First-principles data

| crystal | space group | system | method | remark | result |
|---|---|---|---|---|---|
| amorphous SiO2 after drying, with 1.4 free OH/nm² and exposed, strained Si centers | - | F atom (in CF2; bonded to C; one of 2 alike) of reacted CF2 (inserted into a surface Si-O bond), 0.69 nm⁻² coverage | r2SCAN ΔSCF on r2SCAN+rVV10 geometries | its lab check passed, but had no case like this; one small patch, and a learned potential made the glass; the surface is metastable, as it has a lower form; other products may be lower | F 1s binding energy (referenced to the vacuum level of the adsorbate-free surface, calibrated to one measured line) 692.81 eV |
| breakdown of CH3NCH already adsorbed on cobalt (0001) into CH3N* and CH* | - | - | r2SCAN+rVV10//rev-vdW-DF2 | the same calculation in rev-vdW-DF2 missed its lab check; the barrier may be too low, as DFT didn't follow the whole path | forward activation barrier from the adsorbed reactant 1.06 eV |
| bare Ru(0001) vs. amorphous Si3N4 (4.3 nm⁻² NH2, 4.3 nm⁻² NH) | - | initial uptake of bis(ethylcyclopentadienyl)ruthenium after the inhibitor (dimethylamino)trimethylsilane (100 Pa; a full layer wherever it stays), at 10 Pa precursor | transition-state theory on optB88-vdW//r2SCAN+rVV10 (no better than guessing on published processes) | r2SCAN+rVV10 missed its lab check on sticking probabilities; first steps on ideal surfaces, not a film's selectivity; one patch of a glass that a learned potential made; the slab has a lower form; this approach missed its lab check on selectivity; uptake on Ru(0001) is rough; uptake on Si3N4 is rough | log10 of the relative uptake rate on Ru(0001) versus Si3N4 at 150 °C 17.1; log10 of the relative uptake rate on Ru(0001) versus Si3N4 at 250 °C 13.8; log10 of the relative uptake rate on Ru(0001) versus Si3N4 at 350 °C 11.5 |
| diamond cubic Si | Fd-3m | As on Si's site next to interstitial N, charge +1, spin 1/2, about C1 symmetry, nucleus: Si with 4 Si at 2.33 to 2.36 Å, 3.72 Å from the atom with the most spin, the lower in isotropic coupling's size of 2 such | r2SCAN on HSE06 geometries | this charge is never the stable one; the isotropic part lacks core polarization | isotropic hyperfine constant a(²⁹Si) -24.3 MHz; ²⁹Si dipolar hyperfine coupling T (A∥ = a_iso + 2T) -3.41 MHz |
| aqueous cleavage of the Ge-Si bond of GeH-Si at a corner of a ten-atom cage cut from silicon and capped with H, as on a (111) face, with Si elsewhere (a cluster model of SiGe) by water | - | direct reaction in pure water with 3 more waters included explicitly, no intermediate adduct | ωB97M-V/SMD//B3LYP-D4 | this method missed its lab check; ωB97M-V's barriers for Ge and SiGe are far above those from measured etch rates | activation free energy at 25 °C (largest rise from the reactants or any earlier minimum) 195.2 kJ/mol; decadic logarithm of the Eyring–Polanyi rate per bond in s⁻¹ at 25 °C in neat water -21.4 |
| C16 Al2Cu | - | - | RPBE | not checked against measurements | total Fermi surface area, summed over both spins 40.3 Å⁻²; Fermi velocity averaged over the Fermi surface 12.0 ×10⁵ m/s; N(EF) 0.338 states/(eV atom) |
| pristine Cu(100) surface | - | etch step HF(g) → F (on 2 Cu) + H (on 2 Cu) (HF breaking its H-F bond), simulation cell with a 1.01 nm² cross-section parallel to the surface | transition-state theory on rev-vdW-DF2//r2SCAN+rVV10 | not checked against measurements | log10 of the rate per empty site in s⁻¹ for gas-phase reactant at 1 Torr crossing the barrier at 25 °C -1.4; log10 of the rate per empty site in s⁻¹ for gas-phase reactant at 1 Torr crossing the barrier at 250 °C 0.6; log10 of the rate per empty site in s⁻¹ for gas-phase reactant at 1 Torr crossing the barrier at 600 °C 1.8; log10 of the first-order rate constant in s⁻¹ for reaction of the adsorbed reactant at 25 °C 4.7; log10 of the first-order rate constant in s⁻¹ for reaction of the adsorbed reactant at 250 °C 7.6 |
| amorphous InGaZnO4 of low density (5.53 g/cm³) | - | O atom (bonded to 1 In, 2 Ga and 1 Zn; 3.81 Å from the defect) at interstitial H (charge +1; as a hydroxyl; nearest metals Ga at 2.3 Å, Zn at 2.6 Å, Zn at 2.7 Å, Ga at 2.9 Å and In at 3.1 Å) | DFT-r2SCAN | not checked against measurements; a learned potential made the glass; without the cell's charged background, about 0.2 eV higher per unit of positive charge; with the core hole its sign may differ | initial-state O 1s core-level binding energy shift relative to the O average in the defect-free film 0.67 eV; defect-induced initial-state shift in the O 1s binding energy of the same atom 0.25 eV |
| amorphous In-Ga-Zn oxide (In:Ga:Zn = 1:1:2) | - | O atom (bonded to 2 In, 1 Ga and 1 Zn at 1.81 to 2.35 Å), defect-free, quenched sample 4 | LAK on r2SCAN geometries | such values missed their lab check; a learned potential made the glass | ¹⁷O QCC (C_Q) -3.44 MHz |
| gas-phase dissociation Ni(OH)(acac) → Ni(OH) + acac | - | acac: acetylacetonato | r2SCAN-D4//ωB97X-D3(BJ) | not checked against measurements | dissociation energy at 0 K 4.40 eV |
| homogeneous gas reaction IrCl3 + CH3 → IrCl2 + CH3Cl (abstraction route) | - | - | transition-state theory with Eckart tunneling on CCSD(T)//ωB97X-D3(BJ) | not checked against measurements; overstated, as the saddle lies below the reactants; strong spin-orbit coupling is left out; its basis overbinds saddles with such heavy atoms, so the barrier is probably too low | log10 k at 100 °C (high-pressure limit, k in cm³ molecule⁻¹ s⁻¹) -15.2; log10 k at 200 °C (high-pressure limit, k in cm³ molecule⁻¹ s⁻¹) -14.9; log10 k at 300 °C (high-pressure limit, k in cm³ molecule⁻¹ s⁻¹) -14.6; log10 k at 400 °C (high-pressure limit, k in cm³ molecule⁻¹ s⁻¹) -14.5 |
| elementary step SiClI2* + * → SiClI* + I* on NbSi2(10-12) with Si termination | - | - | harmonic transition-state theory on rev-vdW-DF2 | this method missed its lab check on barriers | log10 kf(200 °C) in s⁻¹ 11.7; log10 kf(300 °C) in s⁻¹ 11.9; log10 kf(400 °C) in s⁻¹ 12.0; log10 of the reverse rate constant in s⁻¹ at 300 °C, per site at unit coverages 7.3 |
| polar Pca2₁ Hf0.5Zr0.5O2 containing Mg on 3.12% of cation sites together with compensating O-site vacancies on 1.56% of O sites | - | (001) film, +1% biaxial strain, Zr16Hf15MgO63 SQS cell, single domain, axis 1 = long axis, axis 3 ∥ P (fluorite reference) | r2SCAN+rVV10 | not checked against measurements | second-order elastic constant C11 324 GPa; second-order elastic constant C22 379 GPa; second-order elastic constant C33 372 GPa; second-order elastic constant C23 118 GPa; second-order elastic constant C13 94 GPa; second-order elastic constant C12 114 GPa |
| gaseous IrCl | - | name: iridium monochloride | r2SCAN-D4//ωB97X-D3(BJ) | not checked against measurements; not a one-electron transition, so may not be a spectrum's first strong band | vertical IE 9.11 eV |
| substitutional Cl at the Al site 4.1 Å below the Al/Co-terminated CoAl(110) surface | - | - | rev-vdW-DF2 | - | height of Cl relative to the top atomic plane of the clean surface -3.79 Å; Cl displacement from the ideal lattice site 0.44 Å; Cl–Co nearest-neighbour distance 2.18 Å; Cl–Al nearest-neighbour distance 2.59 Å; Bader charge on Cl -0.64 e; Δr_max (host atoms) 0.19 Å |
| amorphous In-Ga-Zn-O (In:Ga:Zn = 2:1:1) | - | Zn atom (neighbours O at 1.96, 1.97, 2.00 and 2.04 Å; nearest metal Zn at 2.71 Å; 4.6 Å from the defect) at an O vacancy (charge +1; the missing O was bonded to 2 In and 1 Ga; nearest metals In at 1.9 Å, Ga at 2.2 Å, In at 2.2 Å, Zn at 3.8 Å and In at 3.9 Å) | DFT-r2SCAN | not checked against measurements; a learned potential made the glass; the isotropic part lacks core polarization; this form is never the stable one in HSE06 | A_iso(⁶⁷Zn) 5.2 MHz; smallest-magnitude principal value of the ⁶⁷Zn hyperfine tensor 4.5 MHz; principal ⁶⁷Zn hyperfine coupling constant of intermediate magnitude 4.8 MHz; ⁶⁷Zn hyperfine principal value (largest in magnitude) 6.2 MHz |